- Rb2ZnGaAs2Br [I-4m2]: r²SCAN mass density 4.57 g/cm³, decomposition energy ΔEd (compound minus competing phases) 27 meV/atom, E_coh per atom 2.76 eV atom⁻¹
- InMoB₂O₆ [R3̄, No. 148]: r²SCAN+U mass density 5.28 g/cm³, decomposition energy ΔEd (compound minus competing phases) 1 meV/atom